First-principles data

## Pb$_2$In$_2$O$_5$ [P4/mmm, No. 123]
PBEsol results
calculated band-gap energy: 0.97 eV